Simulation summary

1. NiCo in P63/mmc: WC magnetization M 1.16 Bohr magnetons per atom [experimental value: NiCo (Fm-3m): saturation moment per atom 1.2 μB (extrapolated to 0 K and infinite field, magnetic induction)]
2. CoNiRu in P3m1: PBE magnetization M 0.00 Bohr magnetons per atom
3. PtNiPdFe in P4/mmm: WC magnetization M 1.13 Bohr magnetons per atom
4. Hf2ZrVO8 in Cmmm, -3.6% biaxial strain in the (001) plane: PBEsol+U magnetization M 0.08 Bohr magnetons per atom
5. SmPtSi3 in I4mm: PBE magnetization M 1.12 Bohr magnetons per atom
6. Fe3MnLa4Si4 in P-4m2: PBEsol magnetization M 0.13 Bohr magnetons per atom
7. VSe2 (vanadium(IV) selenide), sheet: PBEsol magnetization M 0.33 Bohr magnetons per atom
8. Co4WLi3O8 in C2/m: r2SCAN magnetization M 0.06 Bohr magnetons per atom
9. V2MnCrO8 in C2/m, -1% isotropic strain within the (001) plane: LDA magnetization M 0.57 Bohr magnetons per atom
10. Ta2Co in Fm-3m, in the unit cell of CoCu2: PBE magnetization M 0.00 Bohr magnetons per atom
11. SbVSe4, sheet: PBE (remark: not the ground state; doubtful) magnetization M 0.17 Bohr magnetons per atom
12. NiMnP in P-62m, +1.5% isotropic strain within the (0001) plane: LDA magnetization M 0.71 Bohr magnetons per atom
13. Mo2CoNi2 in I4mm: AM05 magnetization M 0.33 Bohr magnetons per atom
14. VO2 (vanadium(IV) oxide), sheet: PBE+U magnetization M 0.33 Bohr magnetons per atom
15. CrTi2Li2O7 in P21/m: PBE+U magnetization M 0.17 Bohr magnetons per atom
16. AlCo2Ti in P4/mmm, -1.5% strain applied along the [001] axis: LDA magnetization M 0.07 Bohr magnetons per atom [experimental value: unstrained AlCo2Ti (Heusler): saturation moment per atom 0.185 μB]
17. TiKOTe in Pmm2, biaxially strained by +2% in the (010) plane, cell otherwise fixed: PBE magnetization M 0.27 Bohr magnetons per atom
18. Sn3Eu in P4/mmm: optB88-vdW+U magnetization M 0.00 Bohr magnetons per atom
19. NiO (nickel monoxide), sheet: rSCAN magnetization M 0.61 Bohr magnetons per atom
20. Ni2FeBe in P4/mmm: LDA magnetization M 0.76 Bohr magnetons per atom
21. VTiBa2O6 in P4/mmm, +1% strain applied along the [001] axis: r2SCAN magnetization M 0.10 Bohr magnetons per atom
22. Nb2Ni2Co2O9 in P-3c1: PBE+U magnetization M 0.00 Bohr magnetons per atom
23. MnMgSb2 in P4/nmm: AM05 magnetization M 0.00 Bohr magnetons per atom
24. SnVSSe3 in P3m1: TPSS magnetization M 0.18 Bohr magnetons per atom